Computed values

DD-PBE0 on HSE06 geometries predicts that a vacancy on the gallium sublattice in beta-Ga2O3 (charge -2, spin 1/2, on the Ga site with 4 O at a mean 1.84 Å, about Cs symmetry, nucleus: O with 4 Ga at 1.87 to 2.10 Å, 2.72 Å from the atom with the most spin, mean of 2 alike) (remark: the state is in doubt) has a ¹⁷O Fermi contact term of -4.40 MHz, a ¹⁷O dipolar hyperfine coupling T (A∥ = a_iso + 2T) of -4.81 MHz, an eQV_zz/h at the ¹⁷O nucleus of -2.33 MHz and a net unpaired spin inside the atomic Voronoi polyhedron of 0.024 electrons.
ωB97M-V/C-PCM//B3LYP-D4 predicts that the reaction SiH2(OH)-Si(SiH3)3 + HF (Si-Si cleavage, aqueous, Si cluster model) (3 further explicit waters, etchant at 1 mol/L, associative path) (remark: this method missed its lab check) has an effective activation Gibbs energy at 25 °C (maximum rise above the lowest preceding minimum, reactants included) of 65.3 kJ/mol and a common logarithm of the transition-state theory (TST) rate per bond per second in 1 molar etchant at 25 °C of 1.3.
r2SCAN+rVV10 gives hexagonal wurtzite AlN containing lanthanum on 16.7% of cation sites, arranged as whole columns along [0001] (stress-free, Al40La8N48 cell, uniform polarization reversal through the layered hexagonal structure) (remark: not checked against measurements) a barrier height for polarization switching of 348.7 meV per formula unit, an energy of the switched state relative to the initial state, with the dopant sites unchanged of -0.1 meV per formula unit and a spontaneous polarization Ps (half the switched charge along c) of 120.9 μC cm⁻².
r2SCAN-D4/SMD//B3LYP-D4 with no outer waters and a literature proton hydration energy predicts that aqueous dissociation ([Sr(NH3)(H2O)8]^2+ = [Sr(NH3)(OH)(H2O)5]^+ + 2 H2O + H^+) (remark: the same calculation in ωB97M-V/SMD missed its lab check; the method's mean absolute error on like measurements is 4.0 log units) has a pK_a at 25 °C of 15.4.